Relaxed structures from a DFT study of interstitial Cu at the Zn core of the 30° Shockley partial in ZnSe (F-43m)

They can include metastable forms and reference structures, such as a clean host or a free molecule. Learned potentials proposed many of the starting structures, and made any amorphous part.

The defect in the dipole's cell (CuSe288Zn288, net moment 1 μB), relaxed in r2SCAN:
577
Lattice="21.4935 -19.6491 0.9503 20.2659 19.6491 -1.1305 0 0 16.0278" pbc="T T T"
Se 11.008 9.381 -0.545
Zn 27.24 10.264 -0.516
Se 27.238 12.69 -0.478
Se 15.689 6.112 -0.383
Se 22.663 6.136 -0.356
Zn 18 6.927 -0.35
Zn 24.956 6.977 -0.421
Se 17.989 9.385 -0.377
Se 24.939 9.415 -0.43
Zn 13.335 10.176 -0.438
Zn 20.303 10.211 -0.375
Se 13.361 12.652 -0.426
Zn 15.693 13.458 -0.352
Zn 22.634 13.502 -0.381
Zn 22.718 3.692 -0.283
Se 20.317 12.663 -0.347
Se 22.669 15.948 -0.308
Zn 18.087 16.758 -0.253
Zn 20.594 0.41 -0.096
Zn 27.477 0.477 -0.133
Zn 13.689 0.39 -0.038
Se 16.159 -3.695 0.146
Zn 18.442 -2.867 0.08
Zn 25.425 -2.88 0.105
Se 30.217 -3.616 0.218
Se 13.917 -6.972 0.334
Zn 30.183 -6.118 0.32
Zn 11.544 -2.866 0.29
Zn 9.292 -6.147 0.546
Se 9.272 -3.732 0.618
Zn 32.573 -2.906 0.596
Se 37.244 -3.727 0.687
Zn 4.729 -2.851 0.754
Se 39.714 -0.431 0.829
Se 4.81 -0.402 0.861
Se 32.798 -0.422 0.911
Zn 37.445 0.416 0.898
Zn 2.547 0.429 0.963
Zn 9.391 0.277 1.05
Se 37.59 2.865 1.081
Zn 5.125 3.675 1.197
Zn 33.089 3.798 1.224
Se 33.067 6.212 1.282
Zn 30.756 0.671 1.363
Se 9.817 2.761 1.364
Se 30.759 3.032 1.448
Zn 7.52 6.895 1.397
Se 12.165 6.046 1.529
Zn 28.42 7.023 1.452
Se 28.411 9.446 1.47
Zn 26.089 13.512 1.54
Zn 12.17 3.535 1.585
Zn 26.161 3.729 1.638
Se 26.133 6.161 1.578
Zn 14.479 6.882 1.609
Zn 21.486 6.949 1.646
Se 14.494 9.36 1.573
Se 21.467 9.397 1.625
Zn 16.815 10.18 1.625
Zn 23.774 10.232 1.579
Se 23.776 12.672 1.612
Se 16.95 2.85 1.716
Se 23.898 2.86 1.726
Zn 19.244 3.671 1.734
Se 19.185 6.124 1.658
Se 16.842 12.645 1.65
Zn 19.166 13.475 1.663
Se 19.217 15.931 1.742
Zn 21.545 16.777 1.711
Se 21.779 -0.419 1.916
Se 28.71 -0.41 1.868
Zn 17.135 0.4 1.907
Zn 24.055 0.418 1.885
Se 14.872 -0.428 1.968
Se 24.254 -16.765 2.115
Zn 19.647 -15.945 2.149
Se 19.626 -3.683 2.091
Se 26.64 -3.673 2.13
Zn 14.967 -2.871 2.137
Zn 21.922 -2.87 2.072
Se 19.706 -13.493 2.217
Se 26.662 -13.502 2.225
Zn 22.029 -12.673 2.194
Se 22.044 -10.214 2.212
Zn 24.365 -9.409 2.226
Se 17.383 -6.949 2.23
Se 24.355 -6.943 2.186
Zn 19.686 -6.133 2.177
Zn 26.673 -6.149 2.23
Zn 28.963 -2.893 2.173
Zn 15.125 -12.643 2.303
Se 29.02 -10.26 2.312
Se 15.105 -10.212 2.335
Zn 17.414 -9.391 2.253
Se 31.356 -6.951 2.335
Zn 12.748 -6.138 2.338
Se 12.701 -3.72 2.287
Zn 31.339 -9.445 2.395
Zn 10.461 -9.39 2.486
Se 10.445 -6.969 2.533
Zn 33.694 -6.182 2.521
Se 33.741 -3.703 2.603
Zn 8.136 -2.824 2.632
Se 5.831 -3.71 2.741
Zn 36.096 -2.902 2.689
Zn 40.869 0.418 2.843
Se 36.243 -0.437 2.875
Zn 6.019 0.368 2.869
Zn 33.997 0.459 2.94
Se 8.228 -0.464 2.981
Se 1.387 -0.414 2.959
Zn 36.478 3.714 3.096
Se 6.265 2.842 3.199
Se 34.151 2.887 3.209
Zn 31.913 7.024 3.304
Zn 8.665 3.502 3.382
Se 8.673 6.033 3.403
Se 29.592 6.23 3.449
Zn 29.558 3.823 3.468
Zn 10.988 6.873 3.511
Se 11.005 9.368 3.459
Zn 27.246 10.255 3.489
Se 27.24 12.682 3.527
Se 13.43 2.8 3.628
Se 27.331 2.893 3.646
Se 15.687 6.104 3.621
Se 22.664 6.135 3.649
Zn 24.955 6.983 3.583
Se 17.989 9.38 3.629
Se 24.939 9.418 3.576
Zn 13.328 10.177 3.567
Zn 20.303 10.208 3.632
Se 13.355 12.655 3.58
Zn 22.635 13.499 3.626
Se 20.433 2.856 3.749
Zn 15.722 3.638 3.695
Zn 22.717 3.691 3.719
Zn 17.997 6.922 3.655
Se 20.318 12.66 3.66
Zn 15.688 13.46 3.652
Se 22.672 15.946 3.7
Zn 27.483 0.467 3.834
Zn 18.078 16.759 3.751
Se 11.44 -0.513 3.858
Se 18.314 -0.419 3.925
Se 25.238 -0.422 3.903
Zn 20.589 0.409 3.898
Zn 13.647 0.325 3.976
Se 20.773 -16.776 4.145
Zn 23.11 -15.949 4.122
Se 16.149 -3.689 4.148
Se 23.115 -3.684 4.089
Zn 18.435 -2.866 4.082
Zn 25.419 -2.879 4.106
Se 23.174 -13.489 4.195
Zn 18.565 -12.667 4.228
Zn 25.507 -12.686 4.223
Se 25.529 -10.216 4.234
Zn 20.882 -9.403 4.216
Se 20.86 -6.949 4.184
Se 27.865 -6.941 4.246
Zn 16.208 -6.128 4.233
Zn 23.17 -6.143 4.18
Se 30.209 -3.624 4.22
Se 16.247 -13.494 4.296
Se 18.567 -10.219 4.251
Zn 13.941 -9.393 4.346
Zn 27.859 -9.426 4.297
Se 13.912 -6.964 4.336
Zn 30.189 -6.128 4.319
Zn 11.561 -2.846 4.329
Se 11.626 -10.203 4.475
Zn 9.288 -6.135 4.557
Se 9.271 -3.726 4.615
Zn 32.563 -2.909 4.603
Se 37.233 -3.723 4.689
Zn 4.729 -2.852 4.764
Se 39.688 -0.428 4.829
Se 4.812 -0.403 4.883
Se 32.775 -0.423 4.92
Zn 37.409 0.412 4.897
Zn 2.55 0.427 4.972
Se 37.58 2.861 5.089
Zn 5.114 3.678 5.188
Zn 33.084 3.789 5.237
Se 33.063 6.205 5.292
Zn 30.745 0.673 5.434
Se 9.897 2.767 5.438
Zn 7.514 6.906 5.372
Se 30.75 3.034 5.463
Se 12.184 6.089 5.536
Zn 28.422 7.019 5.475
Se 28.41 9.443 5.482
Zn 26.095 13.517 5.542
Zn 12.204 3.605 5.584
Zn 26.148 3.746 5.635
Se 26.129 6.172 5.583
Zn 14.5 6.9 5.613
Se 14.501 9.374 5.578
Se 21.469 9.397 5.633
Zn 16.821 10.187 5.629
Zn 23.776 10.234 5.588
Se 23.781 12.675 5.62
Se 16.947 2.85 5.72
Se 23.892 2.861 5.73
Zn 19.242 3.669 5.74
Se 19.184 6.122 5.665
Zn 21.487 6.948 5.652
Se 16.845 12.649 5.652
Zn 19.168 13.476 5.667
Se 19.216 15.932 5.742
Zn 21.542 16.778 5.714
Zn 10.273 0.277 5.767
Se 21.76 -0.423 5.915
Se 28.692 -0.421 5.854
Zn 17.14 0.401 5.919
Zn 24.027 0.418 5.874
Se 14.877 -0.431 5.985
Se 24.25 -16.766 6.121
Se 19.617 -3.688 6.094
Se 26.63 -3.679 6.135
Zn 21.91 -2.874 6.072
Zn 19.64 -15.948 6.155
Se 19.701 -13.496 6.225
Se 26.659 -13.5 6.226
Zn 22.026 -12.677 6.202
Se 22.041 -10.218 6.22
Zn 24.362 -9.415 6.233
Se 17.379 -6.952 6.234
Se 24.351 -6.948 6.193
Zn 26.668 -6.157 6.233
Zn 19.681 -6.136 6.182
Zn 14.978 -2.871 6.155
Zn 28.952 -2.906 6.171
Zn 15.119 -12.646 6.31
Se 29.019 -10.255 6.308
Se 15.1 -10.214 6.34
Zn 17.41 -9.394 6.259
Se 31.358 -6.957 6.341
Se 12.713 -3.734 6.306
Zn 31.342 -9.451 6.397
Zn 12.751 -6.153 6.354
Zn 10.461 -9.395 6.496
Se 10.446 -6.974 6.538
Zn 33.692 -6.176 6.529
Se 33.729 -3.696 6.617
Se 5.846 -3.7 6.748
Zn 8.166 -2.858 6.65
Zn 36.087 -2.9 6.694
Zn 40.865 0.418 6.835
Se 8.216 -0.438 6.908
Se 36.22 -0.434 6.885
Zn 5.985 0.443 6.879
Se 1.38 -0.414 6.961
Zn 33.965 0.457 6.977
Zn 36.464 3.71 7.104
Se 6.277 2.886 7.197
Se 34.138 2.886 7.227
Zn 31.908 7.015 7.318
Zn 8.674 3.621 7.369
Se 8.667 6.105 7.398
Zn 29.579 3.789 7.509
Se 29.592 6.207 7.466
Zn 11.001 6.884 7.526
Se 11.01 9.378 7.469
Zn 27.24 10.263 7.492
Se 27.238 12.689 7.533
Se 13.442 2.83 7.634
Se 27.316 2.931 7.648
Se 15.69 6.112 7.63
Zn 24.956 6.977 7.598
Se 17.99 9.384 7.636
Se 24.939 9.414 7.585
Zn 13.335 10.178 7.574
Zn 20.304 10.21 7.639
Se 13.362 12.655 7.582
Zn 22.635 13.501 7.633
Zn 27.389 0.529 7.688
Zn 15.744 3.649 7.708
Zn 22.719 3.689 7.73
Se 22.663 6.133 7.657
Zn 18.001 6.926 7.664
Se 20.317 12.662 7.666
Zn 15.695 13.46 7.656
Se 22.67 15.947 7.704
Se 20.435 2.854 7.757
Zn 18.084 16.759 7.753
Se 11.451 -0.465 7.937
Se 18.321 -0.422 7.935
Se 25.195 -0.428 7.899
Zn 20.595 0.408 7.912
Zn 13.691 0.39 7.977
Se 20.774 -16.777 8.147
Zn 23.11 -15.95 8.129
Se 23.094 -3.69 8.093
Zn 18.441 -2.869 8.092
Zn 25.393 -2.887 8.097
Se 23.176 -13.49 8.201
Zn 18.559 -12.671 8.235
Zn 25.512 -12.693 8.231
Se 25.53 -10.222 8.241
Zn 20.876 -9.407 8.222
Se 20.852 -6.953 8.19
Se 27.864 -6.954 8.249
Zn 16.21 -6.136 8.242
Zn 23.161 -6.149 8.185
Se 16.158 -3.697 8.159
Se 30.221 -3.629 8.208
Se 16.241 -13.496 8.303
Se 18.562 -10.222 8.258
Zn 27.863 -9.443 8.304
Se 13.916 -6.974 8.348
Zn 30.181 -6.131 8.312
Zn 11.545 -2.865 8.304
Zn 13.94 -9.402 8.357
Se 11.624 -10.211 8.484
Zn 9.292 -6.147 8.56
Se 9.273 -3.732 8.632
Zn 32.58 -2.85 8.624
Se 37.242 -3.726 8.685
Zn 4.729 -2.851 8.767
Se 39.707 -0.43 8.828
Se 4.81 -0.402 8.873
Zn 37.434 0.413 8.879
Se 32.714 -0.391 8.952
Zn 2.547 0.429 8.973
Zn 9.392 0.277 9.065
Se 37.586 2.861 9.087
Zn 5.125 3.675 9.21
Zn 33.04 3.761 9.262
Se 33.056 6.186 9.302
Se 9.817 2.762 9.379
Zn 7.521 6.895 9.41
Se 30.73 2.96 9.5
Se 12.165 6.046 9.545
Zn 28.411 7.035 9.468
Se 28.406 9.457 9.483
Zn 12.171 3.534 9.6
Se 26.13 6.158 9.596
Zn 14.48 6.881 9.621
Se 14.496 9.359 9.585
Se 21.468 9.395 9.64
Zn 16.816 10.181 9.637
Zn 23.775 10.231 9.595
Se 23.776 12.671 9.627
Zn 26.088 13.512 9.552
Se 16.952 2.849 9.731
Se 23.893 2.86 9.745
Zn 19.246 3.669 9.749
Zn 26.158 3.723 9.684
Se 19.186 6.122 9.673
Zn 21.488 6.947 9.661
Se 16.843 12.646 9.661
Zn 19.167 13.476 9.675
Se 19.216 15.932 9.75
Zn 21.544 16.777 9.722
Se 28.5 -0.424 9.792
Se 21.768 -0.423 9.93
Zn 17.14 0.399 9.921
Zn 24.039 0.42 9.904
Zn 28.841 -2.935 10.046
Se 14.876 -0.428 9.982
Zn 30.74 0.598 10.029
Se 24.255 -16.765 10.127
Se 19.62 -3.688 10.106
Se 26.567 -3.714 10.139
Zn 21.914 -2.873 10.09
Zn 19.642 -15.949 10.158
Se 19.701 -13.497 10.229
Se 26.663 -13.502 10.239
Zn 22.025 -12.68 10.207
Se 22.036 -10.223 10.226
Zn 24.356 -9.425 10.237
Se 17.379 -6.955 10.244
Se 24.336 -6.961 10.199
Zn 26.652 -6.184 10.227
Zn 19.681 -6.138 10.192
Zn 14.969 -2.871 10.151
Zn 15.11 -12.657 10.32
Se 29.021 -10.257 10.326
Se 15.099 -10.223 10.35
Zn 17.408 -9.398 10.268
Se 31.367 -6.944 10.336
Se 12.702 -3.72 10.302
Zn 31.343 -9.449 10.406
Zn 12.748 -6.138 10.352
Zn 10.46 -9.389 10.502
Se 10.445 -6.967 10.547
Zn 33.713 -6.176 10.534
Se 33.757 -3.703 10.608
Zn 8.135 -2.824 10.646
Zn 36.114 -2.903 10.696
Se 5.83 -3.709 10.754
Zn 40.868 0.418 10.844
Se 36.293 -0.445 10.876
Zn 6.018 0.368 10.883
Zn 34.038 0.406 10.927
Se 8.227 -0.464 10.995
Se 1.386 -0.413 10.968
Zn 36.473 3.707 11.103
Se 6.265 2.843 11.214
Se 34.163 2.858 11.215
Zn 31.911 7.025 11.317
Zn 8.665 3.502 11.396
Se 8.673 6.036 11.417
Zn 29.584 3.861 11.479
Se 29.582 6.262 11.464
Zn 10.988 6.874 11.525
Se 11.005 9.372 11.475
Zn 27.241 10.261 11.503
Se 27.238 12.687 11.541
Cu 29.913 -1.196 11.639
Se 13.431 2.8 11.642
Se 15.687 6.104 11.634
Zn 24.958 6.978 11.604
Se 17.989 9.381 11.643
Se 24.939 9.415 11.592
Zn 13.333 10.171 11.579
Zn 20.303 10.209 11.645
Se 13.364 12.649 11.59
Zn 22.634 13.5 11.64
Se 27.352 2.885 11.669
Zn 15.724 3.638 11.709
Zn 22.717 3.689 11.742
Se 22.664 6.134 11.666
Zn 17.998 6.922 11.668
Se 20.316 12.662 11.673
Zn 15.696 13.46 11.666
Se 22.669 15.947 11.714
Se 20.434 2.854 11.766
Zn 18.085 16.76 11.764
Se 11.441 -0.512 11.872
Se 18.317 -0.42 11.943
Se 25.192 -0.432 11.935
Zn 20.593 0.407 11.922
Zn 27.425 0.449 11.886
Zn 13.648 0.325 11.989
Zn 23.11 -15.95 12.134
Se 23.104 -3.691 12.108
Zn 18.436 -2.867 12.1
Zn 25.403 -2.879 12.143
Se 20.773 -16.776 12.153
Se 23.175 -13.489 12.207
Zn 18.564 -12.67 12.241
Zn 25.509 -12.687 12.236
Se 25.529 -10.214 12.248
Zn 20.879 -9.407 12.231
Se 20.856 -6.953 12.199
Zn 16.208 -6.128 12.248
Zn 23.165 -6.149 12.198
Se 16.15 -3.689 12.164
Se 30.237 -3.544 12.232
Se 16.247 -13.499 12.308
Se 18.565 -10.222 12.265
Zn 27.859 -9.429 12.312
Se 27.853 -6.932 12.259
Zn 30.187 -6.23 12.32
Zn 11.562 -2.845 12.343
Zn 13.942 -9.392 12.36
Se 13.913 -6.964 12.35
Se 11.628 -10.201 12.488
Zn 9.288 -6.132 12.571
Se 9.271 -3.724 12.629
Zn 32.649 -2.877 12.623
Se 37.242 -3.726 12.702
Zn 4.728 -2.852 12.778
Se 39.711 -0.429 12.842
Se 4.809 -0.403 12.896
Zn 37.437 0.416 12.903
Zn 30.815 0.719 12.874
Se 32.939 -0.423 12.984
Zn 2.546 0.428 12.985
Se 37.588 2.864 13.097
Zn 5.113 3.68 13.202
Zn 33.089 3.785 13.225
Se 33.072 6.204 13.299
Se 30.77 3.027 13.447
Zn 7.515 6.909 13.386
Se 9.897 2.768 13.451
Se 12.184 6.09 13.549
Zn 28.411 7.035 13.486
Se 28.406 9.456 13.497
Zn 12.203 3.605 13.597
Se 26.131 6.157 13.602
Zn 14.5 6.9 13.626
Se 14.502 9.373 13.593
Se 21.468 9.398 13.647
Zn 16.822 10.187 13.644
Zn 23.776 10.235 13.602
Se 23.78 12.677 13.634
Zn 26.095 13.518 13.558
Se 16.947 2.851 13.735
Zn 26.164 3.722 13.653
Se 19.184 6.123 13.68
Zn 21.486 6.95 13.666
Se 16.845 12.65 13.67
Zn 19.168 13.478 13.683
Zn 21.542 16.779 13.73
Zn 10.271 0.277 13.78
Se 23.896 2.862 13.752
Zn 19.241 3.67 13.755
Se 19.215 15.933 13.759
Se 21.765 -0.422 13.943
Se 28.77 -0.355 13.894
Zn 17.14 0.402 13.934
Zn 24.033 0.421 13.922
Se 14.878 -0.431 13.999
Se 24.249 -16.765 14.135
Se 19.621 -3.686 14.112
Zn 21.915 -2.872 14.098
Zn 19.646 -15.946 14.166
Se 19.706 -13.494 14.237
Se 26.659 -13.498 14.241
Zn 22.03 -12.674 14.215
Se 22.045 -10.214 14.234
Zn 24.366 -9.409 14.249
Se 17.381 -6.95 14.249
Se 24.358 -6.942 14.208
Zn 19.683 -6.135 14.199
Se 26.648 -3.665 14.151
Zn 14.978 -2.87 14.17
Zn 28.954 -2.841 14.226
Zn 15.124 -12.644 14.321
Se 29.02 -10.248 14.324
Zn 17.413 -9.392 14.273
Zn 26.673 -6.14 14.264
Se 12.714 -3.733 14.319
Se 15.104 -10.212 14.353
Zn 31.342 -9.446 14.413
Se 31.359 -6.938 14.36
Zn 12.751 -6.152 14.367
Zn 10.46 -9.392 14.508
Zn 33.711 -6.185 14.539
Se 10.446 -6.971 14.551
Se 33.762 -3.712 14.636
Zn 8.165 -2.857 14.664
Zn 36.114 -2.901 14.716
Se 5.844 -3.699 14.762
Se 8.214 -0.437 14.921
Se 36.291 -0.438 14.91
Zn 5.983 0.443 14.892
Zn 40.867 0.42 14.857
Se 1.382 -0.413 14.978
Zn 34.058 0.482 15.003
Zn 36.487 3.72 15.115
Se 6.276 2.886 15.211
Se 34.162 2.907 15.229
Zn 31.912 7.018 15.317
Zn 8.673 3.621 15.383
Se 8.666 6.106 15.411
Zn 29.576 3.799 15.47
Se 29.595 6.215 15.464
Zn 11 6.886 15.539
Se 13.441 2.831 15.647
Se 27.338 2.894 15.666
Zn 15.743 3.65 15.722
Se 20.434 2.857 15.771
Se 25.241 -0.424 15.925
Se 11.45 -0.465 15.95
Se 18.321 -0.42 15.951
Zn 23.111 -15.948 16.145
Se 23.118 -3.681 16.111
Se 20.774 -16.775 16.164
Se 23.178 -13.488 16.216
Zn 18.57 -12.664 16.248
Zn 25.513 -12.689 16.246
Zn 20.883 -9.4 16.237
Se 20.862 -6.946 16.205
Zn 23.171 -6.14 16.203
Se 16.252 -13.488 16.315
Se 18.569 -10.216 16.272
Se 25.532 -10.217 16.256
Zn 27.864 -9.434 16.324
Se 27.868 -6.944 16.27
Zn 16.211 -6.133 16.256
Zn 13.942 -9.4 16.368
Se 11.626 -10.207 16.495
